We ran r2SCAN+rVV10 on the reaction O-H* + HfI4 → O-HfI3* + HI (first ligand exchange) on hydroxylated monoclinic HfO₂(-111) with 2.3×10¹⁴ cm⁻² terminal and 2.3×10¹⁴ cm⁻² bridging OH groups (surface supercell of 1.31 nm²) and found that its transition-state interatomic distance of the H–I bond made in the reaction is 1.78 Å, its transition-state interatomic distance of the Hf–O bond made in the reaction is 1.94 Å, its d(O–H) at the TS (bond cleaved) is 1.45 Å, its d(Hf–I) at the TS (bond cleaved) is 3.73 Å and its lower bound on the imaginary vibrational wavenumber of the transition state is 378 cm⁻¹.
We ran r2SCAN+rVV10 on the reaction N-H* + MoCl5 → N-MoCl4* + HCl at a full inhibitor layer of CF3COOH (bound by CF3COOH + NH2* → C2O2F3* + NH3; 3.4 per nm²), less one molecule per cell, on non-crystalline Si₃N₄ with 4.3 surface NH₂ and 4.3 surface NH per square nanometer (supercell area of 1.16 nm²) (remark: not checked against measurements; its edge-sharing tetrahedra may be unusually reactive; one patch of a glass that a learned potential made; the slab has a lower form) and found that its ΔE_TS (vs. separated reactants) is 0.18 eV, its activation barrier from the adsorbed state is 1.30 eV, its inhibitor-induced shift in transition-state energy (inhibited minus uninhibited surface, each at its best site) is 1.18 eV, its energy change of reaction from isolated reactants to adsorbed products is -0.03 eV and its net reaction energy with reactants and products at infinite separation is 0.01 eV.
When B-substituted AlN in the layered hexagonal phase, kept flat, with B at 8.33% cation-site occupancy (Al₄₄B₄N₄₈ SQS supercell, one configuration, coherent with wurtzite (0001) at -1% biaxial strain) is calculated with r2SCAN meta-GGA (remark: not checked against measurements), the energy referenced to the wurtzite film is 459.7 meV per formula unit.
We ran r2SCAN on PBEsol geometries on Hf on Ir's site at the 1/2⟨110⟩ edge dislocation in Ir (Fm-3m) (Burgers vector 1/2⟨110⟩, line along ⟨112⟩, glide plane (111), one defect per 9.4 Å of line) (remark: this method missed its lab check in other metals) and found that its E_b to the dislocation, positive if attractive is 1.08 eV.
We ran ωB97M-V/C-PCM//B3LYP-D4 on hydrolysis of MoO₂(OH)–OMoO₂OH (a cluster mimicking MoO₃) at the Mo–O bond promoted by NH₃(aq) (hydrolytic pathway, 1 M etchant, 3 added explicit waters) (remark: this method missed its lab check; includes the metal's uptake of water; the metal may hold too few waters; forms with a further bridge, which can be much lower, were left out) and found that its relative Gibbs energy of the pre-reactive complex (25 °C, separated reactants as zero) is -63.1 kJ/mol, its Gibbs energy of the transition state relative to the separated reactants (Mo-O breaks and H transfer, 25 °C) is -34.0 kJ/mol and its product-complex free energy at 25 °C, referenced to the free reactants is -36.0 kJ/mol.
We ran r2SCAN+rVV10 on Gd-substituted Al₀.₈₃Sc₀.₁₇N in the layered hexagonal phase, kept flat, with Gd at 8.33% cation-site occupancy (zero stress, one Al₃₆Sc₈Gd₄N₄₈ special quasirandom structure (SQS)) and found that its effective coordination number of Al is 4.4, its average bond length of Al is 1.970 Å, its effective coordination number of Gd is 4.9, its average bond length of Gd is 2.240 Å, its effective coordination number of Sc is 4.8 and its average bond length of Sc is 2.106 Å.
We ran RPBE-D3//r2SCAN+rVV10 on TiCl₄/r-GeO₂(110) (clean) (coverage 0.93 per nm², reacted: split into TiCl3 (on Ge and O) and Cl (on Ge), 1 Ti-Cl bond opened) (remark: not checked against measurements; depends on the slab's thickness; other products may be lower) and found that its reactive adsorption energy from the gas (negative if exothermic) is -1.36 eV.
We ran r2SCAN-D4//PBE0-D3(BJ) on the gas-phase reaction Si(nPr)(OMe)3 + H2O → Si(nPr)(OH)(OMe)2 + MeOH (remark: not checked against measurements) and found that its molar enthalpy of reaction, Δ_rH_m, at 298 K is 0.4 kJ/mol.